First-principles data

crystal & symmetry & system & theory & remark & result \\
\hline
SnLa2SrO6 & R-3, #148 & uniaxial strain ε = -4.5% along [11-20] & DFT-PBEsol & - & lowest Γ-point phonon frequency excluding acoustic modes (imaginary reported as negative) 94.87 cm^-1; mean electronic dielectric constant ε_∞ 4.390; isotropically averaged refractive index n(λ → ∞) 2.095 \\
Nb2HfC2 & Immm, #71 & - & DFT-PBEsol & - & lowest Γ-point phonon frequency excluding acoustic modes (imaginary reported as negative) 134.7 cm^-1 \\
Zn4BeMgTe6 & P3m1, #156 & - & DFT-PBEsol & - & lowest Γ-point phonon frequency excluding acoustic modes (imaginary reported as negative) 23.93 cm^-1; mean electronic dielectric constant ε_∞ 8.170; κ_l,avg (300 K) 9.952 W/m-K; phonon thermal conductivity perpendicular to the c-axis at 300 K 11.45 W/m-K; direction-averaged lattice contribution to the thermal conductivity at 300 K with every element isotopically pure 10.32 W/m-K; isotropically averaged refractive index n(λ → ∞) 2.858 \\
ordered Zr0.25Ti0.75Si & Cm, #8 & uniaxial strain ε = +1% along [100] & MACE-MPA-0 (machine-learned potential) & - & lowest Γ-point phonon frequency excluding acoustic modes (imaginary reported as negative) 127.2 cm^-1 \\
BiIn4Sb3 & I4mm, #107 & at 0.5 gigapascals & MACE-MPA-0 (machine-learned potential) & - & lowest Γ-point phonon frequency excluding acoustic modes (imaginary reported as negative) 32.88 cm^-1 \\
CoRhCaP2 & I-4m2, #119 & +4.5% [110]/[001] shear strain & MACE-MPA-0 (machine-learned potential) & - & lowest Γ-point phonon frequency excluding acoustic modes (imaginary reported as negative) 115.9 cm^-1 \\
Sn3Mg5Se8 & R-3m, #166 & - & DFT (r2SCAN) & - & lowest Γ-point phonon frequency excluding acoustic modes (imaginary reported as negative) 54.85 cm^-1 \\
GaAl3Mo4Zr4 & Amm2, #38 & - & PET-OMAD-S (machine-learned potential) & - & lowest Γ-point phonon frequency excluding acoustic modes (imaginary reported as negative) -72.64 cm^-1 \\
MnVCo6Si4 & C2/m & - & DFT-PBEsol & - & lowest Γ-point phonon frequency excluding acoustic modes (imaginary reported as negative) 122.0 cm^-1 \\
AlCu2ScO4 & P-3m1, #164 & - & PET-OMat-S (machine-learned potential) & - & lowest Γ-point phonon frequency excluding acoustic modes (imaginary reported as negative) 51.50 cm^-1; κ_l,avg (300 K) 12.66 W/m-K; phonon thermal conductivity perpendicular to the c-axis at 300 K 10.46 W/m-K; c-axis component of the lattice thermal conductivity tensor at 300 K 17.07 W/m-K; direction-averaged lattice contribution to the thermal conductivity at 300 K with every element isotopically pure 12.79 W/m-K \\
Mn3Ge & I4/mmm, #139 & (100) in-plane biaxial strain of +1% & DFT-PBEsol & not the ground state & lowest Γ-point phonon frequency excluding acoustic modes (imaginary reported as negative) 214.6 cm^-1 \\
WTa2O8 & Cm, #8 & (001) in-plane biaxial strain of +2.25% & DFT-PBEsol & - & lowest Γ-point phonon frequency excluding acoustic modes (imaginary reported as negative) -285.2 cm^-1 \\